Crystal	Symmetry	Case	Functional	Remark	Result
Ca4Bi2O	I4/mmm	+4.5% shear strain between [001] and [110]	revTPSS	-	calculated band gap 0.76 eV
orthorhombic Hg₃ZnS₂Te₂	#38	-	PET-MAD-S 1.6+D3(BJ) (machine-learned potential)	-	formation energy -0.32 eV/atom
tetragonal InP₂O₄Br	#123	-	r2SCAN+D4	-	density of states within about 0.2 eV of the Fermi level 0.110 states/eV per atom
monoclinic Y₆Si₃Te₂S	#12	-	DFT (PBEsol)	-	density of states within about 0.4 eV of the Fermi level 0.312 states/eV per atom; shear modulus (Hill average) 41.12 GPa; Young's modulus (Hill average) 104.3 GPa; highest zone-centre vibration of the computed cell 280.5 cm⁻¹; energy of mixing from Y2SiTe and Y2SiS in the P4/mmm structure 3.149 meV/atom; Poisson's ratio (Hill average) 0.269
rhombohedral RbNaPtH₂	#160	-	DFT (r2SCAN)	-	calculated band gap 2.15 eV
alpha-titanium	#194	+0.5% (101̄0) biaxial strain	PET-OMAD-S (machine-learned potential)	-	energy relative to the unstrained cell 0.391 meV/atom; mean in-plane stress, positive in tension 0.846 GPa
monoclinic TiW₂NbC₂	#6	in the unit cell of TiTa₂NbC₂	r2SCAN+rVV10	-	density of states within about 0.2 eV of the Fermi level 0.377 states/eV per atom
orthorhombic SrPdAuGe₂	#22	-	PET-OMat-S (machine-learned potential)	-	highest zone-centre vibration of the computed cell 186.9 cm⁻¹
TiVB4	P6/mmm	1 + 1 superlattice	PET-OMAD-S (machine-learned potential)	-	volume 8.0 Å³/atom
tetragonal BiAlO₃	#99	-	GW (G0W0@HSE06)	-	calculated band gap 3.22 eV
hexagonal BaHOI	#186	-	r2SCAN+D3(BJ)	-	hole mass (harmonic mean over directions) 1.162 m_e
orthorhombic Rb₄HCl₃	#65	at 2 GPa	DFT (r2SCAN)	-	static dielectric constant 5.0
cubic SrCaSc₄O₈	#216	+0.75% (110) biaxial strain	DFT (PBEsol)	-	volume 13.6 Å³/atom
trigonal In₃Al₃NP₅	#156	at 1.5 GPa	N12	-	volume 20.3 Å³/atom
tetragonal CdSc₂ZrO	#123	-	MACE-MPA-0 (machine-learned potential)	-	formation energy -1.36 eV/atom
orthorhombic CsKNaLiTe₂	#25	-	DFT (r2SCAN)	-	volume 36.1 Å³/atom
monoclinic Cu₂VTeS₃	#8	+0.75% (001) biaxial strain	r2SCAN+D3(BJ)	-	volume 21.9 Å³/atom
monoclinic SrCa₃Ge₄	#8	uniaxial strain ε = -2% along [100]	HSE12s	-	volume 25.7 Å³/atom
orthorhombic MgZrTiO₅	#36	-	DFT (r2SCAN)	without LO-TO splitting	highest zone-center phonon 755 cm-1
trigonal MgYIr₂Ga₂	#164	-	MACE-MPA-0 (machine-learned potential)	without LO-TO splitting	highest zone-center phonon 259 cm-1
Ti3VIn2	P4/mmm	at 10 GPa	HISS+SOC	-	volume 16.2 Å³/atom
hexagonal LaRh₂Zn₃	#191	uniaxial strain ε = -1% along [11̄00]	DFT (r2SCAN)	-	mean transverse strain 0.357 %
trigonal Zn₄S₂SeTe	#156	-	DFT (r2SCAN)	-	volume 22.5 Å³/atom
tetragonal Ca₂LaY	#99	-	rMS-RPBEl	-	volume 40.3 Å³/atom
tetragonal CsRbCd₂P₂	#99	-	r2SCAN+D4+SOC	-	hole mass (harmonic mean over directions) 0.534 m_e
Sc6Ir3Cu2Ag	Immm	-	hybrid DFT (HSE06)	-	calculated band gap 0.00 eV
Zn2WMoN4	P-6m2	-	hybrid DFT (HSE06)	-	calculated band gap 0.93 eV
hexagonal tantalum monosulfide	#187	-	PET-OMAD-S (machine-learned potential)	-	bulk modulus 196 GPa
trigonal Zr₂SSe₂Te	#156	-	rVV10	-	formation energy -1.29 eV/atom
tetragonal Rb₂Mg₂SbBi	#99	-	PET-OMat-S (machine-learned potential)	-	lowest optical phonon at the zone centre (negative if imaginary) 55.18 cm⁻¹; mean lattice thermal conductivity at 300 K 1.751 W/(m K); lattice thermal conductivity across the c axis at 300 K 2.308 W/(m K); lattice thermal conductivity along the c axis at 300 K 0.638 W/(m K); mean lattice thermal conductivity at 300 K with a single isotope of each element 1.781 W/(m K)
triclinic Si₂Sb₂Te₃Se₃	#1	-	DFT (r2SCAN)	doubtful: it includes the strain energy of another functional's geometry	energy of mixing from SiSbTe3 and SiSbSe3 in the R-3 structure 4.188 meV/atom
rhombohedral Ba₂AsCl	#166	-	DFT (PBEsol)	doubtful	hole mass (harmonic mean over directions) 1.160 m_e